Calculated properties

Q: What does HSE06 hybrid DFT give for Zr2N2O in I4/mmm (+3% biaxial strain in the (100) plane, other dimensions held) (remark: doubtful)?
A: The me* is 0.39 m_e.

Q: What does HSE06+D3 give for C18H8N4O2 in C2/m (at 4 GPa) (remark: doubtful)?
A: The me* is 1.18 m_e.